[GGA-PBEsol] TiMoN (titanium molybdenum nitride) (I4₁md, No. 109), on the lattice of WMoN: ρ0λ along c = 16.80 10⁻¹⁶ Ω m²